r2SCAN+rVV10 gives Ag3SnCl8 (space group C222) a mean Bader charge (Ag) of 0.72 e, a mean Bader charge (Sn) of 2.12 e and a mean Bader charge (Cl) of -0.53 e.
DFT (r2SCAN) gives Ca₂IrGa₃ (space group P6₃/mmc) a mean Bader charge (Ca) of 1.32 e, a mean Bader charge (Ir) of -1.65 e and a mean Bader charge (Ga) of -0.33 e.
DFT (r2SCAN) gives Ca₃La₂Ag₉ (space group C222) a mean Bader charge (Ca) of 1.28 e, a mean Bader charge (La) of 1.51 e and a mean Bader charge (Ag) of -0.76 e.
r2SCAN+rVV10 gives La₃MgO (space group Imm2) a mean Bader charge (La) of 0.79 e, a mean Bader charge (Mg) of -0.95 e and a mean Bader charge (O) of -1.42 e.
DFT (r2SCAN) gives Y₅RhAu₂ (space group Pbam) a mean Bader charge (Y) of 1.52 e, a mean Bader charge (Rh) of -2.80 e and a mean Bader charge (Au) of -2.39 e.
r2SCAN+rVV10 predicts that C₃H₇N₅O₆ (space group P-1) has a mean Bader charge (C) of 1.56 e, a mean Bader charge (H) of 0.59 e, a mean Bader charge (O) of -0.91 e and a mean Bader charge (N) of -0.67 e.
DFT (r2SCAN) predicts that eringaite (calcium scandium silicate) has a mean Bader charge (Ca) of 1.62 e, a mean Bader charge (Sc) of 2.15 e, a mean Bader charge (Si) of 3.30 e and a mean Bader charge (O) of -1.59 e.
r2SCAN+rVV10 gives Cs2BaPbSb2 (space group Pmc21) a mean Bader charge (Cs) of 0.66 e, a mean Bader charge (Ba) of 1.29 e, a mean Bader charge (Pb) of -0.03 e and a mean Bader charge (Sb) of -1.30 e.
r2SCAN+rVV10 predicts that EuZn₂Sb₂ (space group P-3m1) has a mean Bader charge (Eu) of 1.33 e, a mean Bader charge (Zn) of 0.35 e and a mean Bader charge (Sb) of -1.02 e.
DFT (r2SCAN) predicts that Li4SrCaSi2O8 (space group Pbcm) has a mean Bader charge (Li) of 0.89 e, a mean Bader charge (Sr) of 1.62 e, a mean Bader charge (Ca) of 1.61 e, a mean Bader charge (Si) of 3.30 e and a mean Bader charge (O) of -1.67 e.
r2SCAN+U predicts that Ca₂TaMoO₆ (space group P2₁/c) has a mean Bader charge (Ca) of 1.60 e, a mean Bader charge (Ta) of 2.98 e, a mean Bader charge (Mo) of 1.98 e and a mean Bader charge (O) of -1.36 e.
DFT (r2SCAN) predicts that Li₃Ho₂BiSe₆ (space group C2/m) has a mean Bader charge (Li) of 0.91 e, a mean Bader charge (Ho) of 1.89 e, a mean Bader charge (Bi) of 1.20 e and a mean Bader charge (Se) of -1.29 e.
DFT (r2SCAN) predicts that YIr₂P (space group I4₁/amd) has a mean Bader charge (Y) of 1.83 e, a mean Bader charge (Ir) of -0.84 e and a mean Bader charge (P) of -0.15 e.
r2SCAN+U+rVV10 gives Cs₂MnI₅ (space group P4/mmm) a mean Bader charge (Cs) of 0.84 e, a mean Bader charge (Mn) of 1.21 e and a mean Bader charge (I) of -0.58 e.
r2SCAN+rVV10 gives Tl₂NdSmSe₄ (space group P2/m) a mean Bader charge (Tl) of 0.57 e, a mean Bader charge (Nd) of 1.86 e, a mean Bader charge (Sm) of 1.86 e and a mean Bader charge (Se) of -1.22 e.
r2SCAN+U+rVV10 predicts that KVBr₃ (space group P6₃/mmc) has a mean Bader charge (K) of 0.89 e, a mean Bader charge (V) of 1.32 e and a mean Bader charge (Br) of -0.74 e.